Calculated properties

crystal, symmetry, system, method, remark, result
YTaN2O, Pnma, -, PBEsol, -, Debye characteristic temperature from elastic data 558.5 K
CuAu-ordered GaAs0.5Sb0.5, -, "neutral arsenic-on-gallium antisite defect, 32-atom host supercell, chemical potentials taken from the elemental phases", PET-OMAD-S+D3(BJ) (machine-learned potential), -, defect formation enthalpy ΔH_f 1.49 eV
In3AlP2As2, "Amm2, orthorhombic", "gallium-for-indium substitution (site 2 of 2), on 1 of 12 sublattice sites", r2SCAN, -, lattice parameter a 4.136 Å; b 8.312 Å; cell parameter along the c axis 11.75 Å; mean dopant–neighbour distance over the 4 closest atoms 2.421 Å; relative change in mean atomic volume -1.480 %
GaAlBN3, P21, "neutral Ga vacancy, 36-atom cell, from the pure elements", SevenNet-0+D3(BJ) (machine-learned potential), -, defect formation enthalpy ΔH_f 5.90 eV
Si3C, P-6m2, "P substituting for C, 1 in 8", r2SCAN, -, lattice parameter a 3.503 Å; cell parameter along the c axis 11.88 Å; average distance from the dopant atom to the nearest neighboring atom 1.873 Å; relative change in mean atomic volume 3.889 %
ordered Sn0.25Si0.25Ge0.5, "C222, orthorhombic", "neutral tin monovacancy (site 2 of 2), 24-atom host supercell, chemical potentials taken from the elemental phases", SCAN+rVV10, doubtful: it includes the strain energy of another functional's geometry, defect formation enthalpy ΔH_f 2.88 eV
LaLuB4C4, "P4/m, tetragonal", -, PBEsol, -, formation energy -0.43 eV atom⁻¹
Zr2Au2AlGa, "P-4m2, tetragonal", -, LDA, -, hole effective mass m_h* harmonically averaged over directions 0.271 m_0
Sc3Sb2Te(100), "C2/m, monoclinic", t_film = 14.5 Å, HSE06, -, calculated E_g 0.00 eV
Ba2ZnIn3Ga4, "P-4m2, tetragonal", "neutral gallium monovacancy (site 3 of 3), 30-atom host supercell, chemical potentials taken from the elemental phases", HSE06, doubtful: it includes the strain energy of another functional's geometry, defect formation enthalpy ΔH_f 1.18 eV
Sc3RuAg2, P4/mmm, "(110) surface, 9.2 Å film", TASK, -, N(E) within ~0.2 eV of E_F 0.689 states/eV per atom
wurtsalt ZnZrN2, P3m1, "(11-20) surface, 8.2 Å film", r2SCAN, -, EA 1.98 eV